Calculated properties

[r²SCAN+rVV10] α-cristobalite SiO2(101) surface with 4.9 single silanol groups per nm², gain peak (mostly the O-H stretch of hydrogen-bonded OH bonded to Si; the higher in wavenumber of 2 such) in the infrared difference spectrum (after less before, reacting groups only, field normal to the surface, 20 cm-1 line width) of the step O-H* + SiMe3(OEt) → O-SiMe2(OEt)* + CH4, cell area 1.6 nm² (remark: such values missed their lab check in r2SCAN+rVV10; the product may have lower forms): vibrational frequency in the harmonic approximation = 3558 cm-1
[rev-vdW-DF2] an antiparallel bilayer of MgCl2 on GaS in AbbA BaC stacking, sites lettered from the bottom, anions in capitals, strained to a common lattice (remark: not checked against measurements): interlayer spacing d (between the facing atomic planes) = 3.154 Å, potential step (top vacuum minus bottom vacuum) = 93.9 mV, in-plane rigid-layer mode frequency = 17.5 cm-1, rigid-layer breathing mode frequency = 37.6 cm-1
[DFT-HSE06] Ti_Al point defect close to the interface of amorphous Al2O3 on amorphous InGaZnO4, 0.5 Å from interface 2 in a-Al2O3, coordinated by 4 O (remark: one site in one model): net magnetic moment (spin only) in charge state +1 = 0.00 μB, distance from the Ti atom to its nearest bonded neighbor, O, in the +1 charge state = 1.747 Å, intrinsic atomic orbital (IAO) partial charge of Ti in charge state +1 = 1.55 e
[r²SCAN ΔSCF on HSE06 geometries] a-Al2O3/β-Ga2O3(-201), Al atom (bonded to 4 O at 1.80 to 1.88 Å; 1.9 Å from the defect's centre; 4.1 Å into the amorphous Al2O3 from the interface) at an O vacancy (charge +1; spin moment 1 μB; 4.4 Å into the amorphous Al2O3 from the interface) in a stack (remark: atoms' shifts narrowly missed their lab check; one small model of the interface; the glass has partly ordered; the mean of any spin-split line; the frozen core made Al's shifts 12% off in test molecules): Al 2p core-level shift (CLS) referenced to the same atom in the defect-free cell = 0.27 eV
[ωB97X-D3(BJ)] the reactant complex of the gas-phase insertion ScCp2Cl + SiH2 → Sc(SiH2Cl)Cp2, singlet: entropy relative to the separated reactants at 298 K and 1 bar = -162.1 J/(mol K), d(C–Si) of the additional bond between the reactants = 2.04 Å, MBO(C–Si) for the additional bond between reactants 1 and 2 = 0.73, net charge of the first reactant fragment from Hirshfeld population analysis = 0.08 e
[optB88-vdW on rev-vdW-DF2 geometries] pristine (111) facet of Al, ordered monolayer of the alkyne C14H26 (R-C≡CH → RCC* + ½ H2, R = dodecyl), 1-molecule cell, 4.84 molecules/nm² (remark: not checked against measurements; a thicker slab binds a little more weakly): monolayer formation energy per molecule from the uncoated substrate and the vapor (negative values favorable) = -1.88 eV
[HSE06 (relaxed in HSE06)] interstitial H in amorphous In-Ga-Zn oxide (In:Ga:Zn = 1:2:1) (remark: a learned potential made the glass; the activation energy is too high, to judge by measurements): inter-sample standard deviation of the long-range activation barrier for migration from the deepest site, charge state +1 = 0.18 eV
[ωB97M-V//r²SCAN+rVV10] hydroxylated (-111) surface of monoclinic HfO2, with 2.3 terminal OH, 2.3 bridging OH and 2.3 H2O per nm², etch step *Hf + *OH + HF(g) + NH3(g) → *Hf-F + H2O(g) + NH3(g) (HF turning OH into H2O, with NH3 as the proton's relay), 1.31 nm² surface cell (remark: not checked against measurements; a higher saddle may lie on the way; the saddle covers only a later part of the step): intrinsic barrier from the adsorbed state = 0.12 eV
[DD-PBE0 on HSE06 geometries] zincblende SiGe (No. 216), interstitial vanadium, an ordered alloy, charge +1, spin 2, about Td symmetry, nucleus: V with 4 Si at 2.51 Å and 6 Ge at 2.80 to 2.82 Å, part of the defect and with the most spin (remark: not checked against measurements; the ground state is unsure; a mean over unlike nuclei or directions): ⁵¹V quadrupolar coupling constant = 0.00 MHz
[LAK on r²SCAN geometries] a-InGaZnO (In:Ga:Zn = 3:2:1), In atom (bonded to 5 O; 2.57 Å from the defect) at interstitial H (charge +1; as a hydroxyl; nearest metals In at 2.3 Å, In at 2.5 Å, In at 2.6 Å, Zn at 2.7 Å and In at 2.8 Å) (remark: such values missed their lab check, which had only other elements; a learned potential made the glass): ¹¹⁵In quadrupole coupling C_Q (eQV_zz/h) = 250 MHz
[rev-vdW-DF2] (CH3)3CNH2* → CH3C(CH2)(CH3)NH2* + H* step on iridium(111) carrying 2.5 preadsorbed N,N'-dimethylacetamidinate (Me-amd) ligands per nm², 1.61 nm² cell, Me-amd: N,N'-dimethylacetamidinate (remark: this method missed its lab check on clean surfaces' barriers; the clean surface's cell may differ in width): TS energy shift, covered minus clean surface, gas-referenced = 0.71 eV
[r²SCAN-D4//ωB97X-D3(BJ)] product complex of the gas-phase abstraction Ru(PhEt)(chd) + F → Ru(cyclo[CH2CHCHCHCHCH])(PhEt) + HF, doublet; PhEt: ethylbenzene, chd: 1,3-cyclohexadiene (remark: not checked against measurements): enthalpy at 298 K with respect to the infinitely separated reactants = -244.1 kJ/mol
[CCSD(T)//ωB97X-D3(BJ)] gas-phase dissociative electron attachment e⁻ + GeEt4 → GeEt3 + C2H5⁻ (remark: not checked against measurements): thermodynamic threshold energy at 0 K = 3.57 eV
[HSE06 on r²SCAN geometries] a-InGaZnO (In:Ga:Zn = 4:1:1), O atom (bonded to 3 In and 1 Ga; 2.75 Å from the defect) at interstitial H (charge +1; as a hydroxyl; nearest metals In at 2.5 Å, In at 2.6 Å, In at 2.6 Å, In at 2.7 Å and Ga at 2.8 Å) (remark: such values missed their lab check; a learned potential made the glass): ¹⁷O C_Q = -2.33 MHz
[r²SCAN with HSE06 band edges] fluorite CaF2, Pd(i) defect (remark: a lower state may be missing; less sure for a partly filled d or f shell; an unsure finite-size correction; the carriers may be the host's own; a charge may not be stable; the host's gap may be too narrow): (3+/2+) level relative to the valence band maximum = 1.07 eV, (3+/2+) level's depth below the conduction band minimum = 8.37 eV
[DD-r²SCAN] rutile SnO2 (P42/mnm), Ag on Sn's site, net spin 2 μB at charge -1 and 1 μB at charge -2 (remark: such values missed their lab check): vertical photoionization energy for electron emission from charge state -2 = 1.60 eV, vertical optical emission energy, defect to valence band, charge -2 before capture = 2.38 eV
[optB88-vdW on rev-vdW-DF2 geometries] bare (1-102)-oriented α-Al2O3 substrate, ordered monolayer of the thiol C8H18S (R-SH → RS* + H*, R = octyl, H* on a surface anion), 2-molecule cell, 2.74 molecules/nm² (remark: this kind of calculation missed its lab check; such changes were mostly too negative): change in work function after coating, taken as the vacuum-level step with band bending neglected = 0.02 eV
[DFT-r2SCAN] amorphous gallium zinc oxide with an atomic Ga:Zn ratio of 1:5, Zn atom (neighbours O at 1.93, 1.93 and 2.00 Å; nearest metal Ga at 2.83 Å; 2.03 Å from the defect) at an O vacancy (charge +1; the missing O was bonded to 1 Ga and 3 Zn; nearest metals Ga at 1.7 Å, Zn at 2.0 Å, Zn at 2.6 Å, Zn at 2.8 Å and Ga at 3.2 Å) (remark: a learned potential made the glass; this form is never the stable one in HSE06): s contribution to the local spin moment in the PAW sphere = 0.023 electrons, np↑ − np↓ within the atomic PAW sphere = 0.037 electrons, d spin density integrated over the atom's PAW sphere = 0.016 electrons
[HSE06 on r²SCAN geometries] amorphous In-Zn oxide (In:Zn = 1:1), H atom (of a hydroxyl; nearest O at 0.984 and 1.83 Å; its O has Zn at 2.03 Å (which has 5 O), In at 2.27 Å (6 O), In at 2.36 Å (5 O)) at interstitial H (charge +1; as a hydroxyl; nearest metals Zn at 2.5 Å, Zn at 2.6 Å, Zn at 2.6 Å, In at 2.6 Å and In at 2.8 Å) (remark: such values missed their lab check, which had only other elements; a learned potential made the glass): nuclear quadrupole coupling constant C_Q of ²H = 0.236 MHz, quadrupolar asymmetry parameter ηQ = 0.03
[HSE06 on r²SCAN geometries] amorphous In-Ga oxide (In:Ga = 1:5), O atom (bonded to 3 Ga; to 1 In and 2 Ga without the defect; 3.33 Å from the defect) at an O vacancy (charge +2; the missing O was bonded to 1 In and 2 Ga; nearest metals Ga at 2.1 Å, Ga at 2.3 Å, In at 2.4 Å, Ga at 3.1 Å and Ga at 3.2 Å) (remark: such values missed their lab check; a learned potential made the glass; includes a lasting rearrangement of the glass): ¹⁷O C_Q = 4.26 MHz
[r²SCAN+rVV10] free-standing fluorite (Fm-3m) CeO2(110) slab with 8 cation layers, 42 Å² surface cell, each side modified by 1 × (−3 O, +2 N) (remark: not checked against measurements): average bond length of nitrogen bonded to 4 cations within the film = 2.28 Å, mean Bader charge on N with 4 cation neighbors, film interior = -1.35 e
[DFT-r2SCAN] Ga_Si defect near the interface of Si3N4 with the polar faces of Al0.25Ga0.75N, 2.8 Å into the amorphous Si3N4 from interface 2, the N face, (000-1), of Al0.25Ga0.75N against Si3N4, at a site bonded to 4 N (remark: one site in one model; one charge is only metastable; the glass itself may hold the carrier; not converged with the cell's size; the same calculation in HSE06 missed its lab check): thermodynamic charge transition level ε(-2/-3) referenced to the Al0.25Ga0.75N valence band maximum = 3.60 eV
[optB88-vdW//rev-vdW-DF2] the reaction MoO2(acac)2* → MoO2(CH3C(O)CHC(CH2)O)(acac)* + H* on Mo(321) precovered with 5.4 CO per nm², 1.67 nm² cell, acac: acetylacetonate (remark: the same calculation in rev-vdW-DF2 missed its lab check on clean surfaces' barriers; the surface itself rearranges; the layer rearranges into a higher form than its reference, and a lower one may exist; the clean surface was searched harder than the layer; it binds differently on the clean surface): TS energy shift, covered minus clean surface, gas-referenced = 2.29 eV
[r²SCAN+rVV10 on r²SCAN geometries] an extra Rh atom in amorphous La2Si2O7, charge +1, Fermi level at mid-gap, mean over cells' lowest sites (remark: not checked against measurements; a learned potential made the glass; the glass settled further in some cells): solution energy relative to bulk Rh = 1.79 eV, E_sol (ref. free Rh atom) = -4.00 eV
[DFT-HSE06] β-Ga2O3 (No. 12), Ca(Ga)–C(O) center, charge 0, spin 1/2, on the O site with 3 Ga at a mean 1.91 Å and the Ga site with 6 O at a mean 2.00 Å, about C1 symmetry, nucleus: Ga with 3 O at 1.84 to 1.87 Å and 1 C at 1.95 Å, 1.95 Å from the atom with the most spin (remark: the isotropic part lacks core polarization): ⁶⁹Ga A-tensor eigenvalue of least magnitude = -88.5 MHz, ⁶⁹Ga principal hyperfine coupling constant (second largest in magnitude) = -112 MHz, ⁶⁹Ga A-tensor eigenvalue of largest magnitude = -119 MHz
[DFT-HSE06] zircon-type ZrSiO4, Va(Si)–P(Si) center, lowest-energy structure taken separately for each charge (remark: the supercell may bias an open shell's anisotropy; not checked against measurements): strain derivative of the formation energy in charge state 0 under tensile biaxial strain in the (001) plane = -131 meV/%, dE_f/dε for uniaxial stress ∥ [100] (ε > 0 in tension, q = 0, min. over orientations) = -118 meV/%, maximum ∂E_form/∂ε over orientations, uniaxial tension along [100] with lateral relaxation, charge state 0 = -7 meV/%
[r²SCAN+rVV10] a parallel bilayer of CdI2-type CaBr2 in AbC AbC stacking, sites lettered from the bottom, anions in capitals (remark: not checked against measurements): VBM vs. upper vacuum level (at 0.22 of Γ→M) = -7.807 eV, layer 1 contribution to the VBM (layers counted from the bottom) = 50 %, layer 2 contribution to the VBM (layers counted from the bottom) = 50 %, conduction band minimum at M relative to the top vacuum level = -2.530 eV, CBM weight on layer 1 from the bottom = 50 %, CBM weight on layer 2 from the bottom = 50 %
[r²SCAN+rVV10] hydroxylated m-ZrO2(001) (7.5 bridging OH/nm²) after adsorption of 7.5 HCl/nm², removal of one surface atom as ZrCl4(g), 1.07 nm² surface cell (remark: not checked against measurements; a rebuilt layer, which a real surface needn't reach; an upper bound): minimum removal energy over the sites sampled, any ligands coming from the surface = 3.20 eV
[r²SCAN+rVV10] XeF2 adsorbed on bare rutile-phase TiO2(110), coverage 0.87 per nm², reacted: split into Xe (on Ti) and 2 × F (on Ti), 2 Xe-F bonds opened (remark: not checked against measurements; depends on the slab's thickness; other products may be lower): reactive adsorption energy relative to the gas-phase molecule (negative = exothermic) = -1.92 eV
[dielectric-dependent range-separated hybrid r²SCAN] Nb substituting for Zr in free-standing monolayer 1T-ZrSe2 (remark: depends on the cell's size; such values missed their lab check): (0/-) level relative to the valence band maximum = 1.25 eV, (0/-) level's depth below the conduction band minimum = 0.57 eV, ε(0/-1) − E_vac = -5.25 eV
[r²SCAN on r²SCAN+rVV10 geometries] amorphous As2Se3, reaction Se-Se + H2 → Se-H + H-Se of one molecule with one Se-Se bond, at one 2.37 Å bond picked for a low transition state, with the attacked Se bonded to 1 Se and 1 As, and the leaving Se to 1 Se and 1 As at an angle of 86° to the bond (remark: the same calculation in r2SCAN+rVV10 missed its lab check on reaction energies; a learned potential made the glass): reaction energy relative to the gas-phase molecule and the pristine glass (negative = exothermic) = 0.15 eV
[DFT-r2SCAN] zinc-blende CdTe (F-43m), Cl on Te's site next to a vacancy of Cd, charge -1, C3v symmetry: average Cl–Cd bond length (3 bonds of the defect Cl, 64-site supercell, single k-point) = 2.754 Å, net μ_spin = 0 μB